Computed values

tetragonal MgSn$_{3}$Te$_{4}$ (space group #123)
functional: HSE
computed E$_{gap}$ with SO coupling: 0.00 eV

Y3Zr2Sb3 (space group P63/mcm)
functional: r2SCAN+rVV10
density of states at the Fermi level: 0.52 per eV per atom

Cs2Rb2HgSb2 (space group R-3m)
functional: r2SCAN+rVV10 shifted to the HSE06 gap
static refractive index n(0): 2.40
optical dielectric constant: 5.78
index of refraction at 589 nm: 3.27
zero-frequency electronic birefringence Δn(0): 0.708
birefringence value (Δn) at λ = 589 nm: 1.796
energy at which direct absorption first reaches 1 per micrometre: 1.94 eV

orthorhombic CaPtZn$_{2}$ (space group #63)
functional: r²SCAN
absorption cross section per particle volume (C$_{abs}$/V) for a small sphere immersed in water, 400 to 700 nm: 21 μm²/μm³
absorption cross section per particle volume (C$_{abs}$/V) for a small sphere immersed in water, 700 to 1350 nm: 4.2 μm²/μm³

orthorhombic Rh$_{6}$Zn$_{5}$In (space group #71)
functional: r²SCAN
Bader partial charge averaged over Rh sites: -0.51 e
Bader partial charge averaged over Zn sites: 0.46 e
Bader partial charge averaged over In sites: 0.73 e

monoclinic Zn$_{2}$PaNpO$_{8}$ (space group #12)
functional: r²SCAN
hole mass along the a-axis: 0.76 m_0
out-of-plane hole effective mass (⊥ ab): 6.8 m_0
b-axis hole mass m$_{h}$,b: 22 m_0

monoclinic CsUO$_{3}$F (space group #11)
functional: r²SCAN
occupation n_5p per Cs atom: 5.9
mean energy of the filled cesium 5p states measured from the valence band edge: -6.50 eV
occupation n_6d per U atom: 1.6
mean energy of the filled uranium 6d states measured from the valence band edge: -3.42 eV
occupation n_5f per U atom: 2.5
mean energy of the filled uranium 5f states measured from the valence band edge: -1.84 eV

TlCuBr5 (space group C2/c)
functional: r2SCAN+rVV10
net spin moment: 0.00 Bohr magnetons per atom

orthorhombic CaLaIr$_{2}$Al (space group #44)
functional: r²SCAN
remark: metallic, and in good metals electrons carry most of the heat
bulk modulus divided by modulus of rigidity: 2.56
P-wave velocity V$_{P}$: 4.10 km s⁻¹
shear sound velocity: 2.08 km s⁻¹
mean sound velocity v$_{m}$: 2.33 km s⁻¹
Debye temperature: 250 K
amorphous limit of the lattice thermal conductivity: 0.60 W m-1 K-1

monoclinic BaLa$_{2}$F$_{8}$ (space group #12)
functional: r²SCAN
occupation n_5p per Ba atom: 5.9
mean energy of the filled barium 5p states measured from the valence band edge: -8.17 eV
occupation n_5d per La atom: 0.9
mean energy of the filled lanthanum 5d states measured from the valence band edge: -1.93 eV
occupation n_4f per La atom: 0.2
mean energy of the filled lanthanum 4f states measured from the valence band edge: -1.21 eV

orthorhombic TlCuHfSeS$_{2}$ (space group #63)
functional: r²SCAN
average volume per atom: 22.7 Å³/atom

rhombohedral Co$_{2}$IrPt (space group #166), 193Ir Mössbauer effect
functional: r²SCAN
δ(Ir) relative to metallic Ir: 0.61 mm/s

orthorhombic LaRhAl$_{4}$ (space group #63)
functional: r²SCAN
main component V$_{zz}$ of the EFG tensor at La: 9.03 ×10²¹ V/m²
EFG asymmetry parameter η at the La site: 0.61
magnitude of e²qQ/h at the La site: 45.0 MHz
highest ν$_{NQR}$(La): 9.26 MHz
main component V$_{zz}$ of the EFG tensor at Rh: 3.37 ×10²¹ V/m²
EFG asymmetry parameter η at the Rh site: 0.38

rhombohedral Y$_{9}$InSi$_{3}$S$_{21}$ (space group #146)
functional: r²SCAN
in-plane (ab) hole effective mass: 7.2 m_0
hole effective mass along [001]: 10 m_0

orthorhombic Fe$_{2}$Zn (space group #63)
functional: r²SCAN
reflectance at 450 nm: 53 %
reflectance at 550 nm: 54 %
reflectance at 633 nm: 57 %
reflectance at 650 nm: 57 %

hexagonal Eu$_{2}$AtBr$_{3}$ (space group #186)
functional: r2SCAN+rVV10
energy separation between the spin-up and spin-down valence band maxima: 2.46 eV
E$_{CBM}$(opposite spin) − E$_{CBM}$: 0.50 eV